crystal	symmetry	case	functional	remark	result
ZnAgMn₆N₂	P4/mmm	-	PBEsol	-	cell volume per atom 10.9 Å³/atom
TiZrBa₂O₆	P4/mmm	SL with (m, n) = (1, 1)	PBE+U	doubtful	average electron effective mass 0.74 m₀
SnPbSTe	Pm	3 + 3 superlattice	r²SCAN	-	calculated bandgap 0.22 eV
SnS2	-	sheet, two layers, parallel, S over S	LDA	-	bilayer binding energy 0.083 J/m²
HgPbTe₂	-	isolated sheet	HSE06	doubtful	electron affinity (EA) 4.43 eV
Sn2Ge2SSe2Te	Pm	2 + 2 superlattice	rev-vdW-DF2	-	mean nearest-neighbor distance dNN(Ge) 2.595 angstrom; mean nearest-neighbor distance dNN(Sn) 2.666 angstrom
Ag₂LiGe	Fm3̄m	-	vdW-DF-C09	-	density of states within about 0.4 eV of the Fermi energy 0.235 states/eV per atom
Nb₂Ta₂CN₂	Pmm2	SL with (m, n) = (2, 2)	PBE	doubtful: the k-mesh, or the interpolation on it, may be too coarse	density of states within about 0.4 eV of the Fermi energy 0.413 states/eV per atom